At the DFT (LDA) level, Ag$_{7}$Cu$_{3}$ (P4mm) shows an average DOS within approximately ±0.2 eV of the Fermi level of 0.278 states/eV per atom.

According to DFT (PBEsol), a neutral Se vacancy (V$_{\mathrm{Se}}$) (6-fold site) in Ba$_{3}$MgLa$_{3}$Se$_{8}$ (R-3m) (vs. pure elements, 30 atoms/cell) has a defect formation energy of 4.78 eV.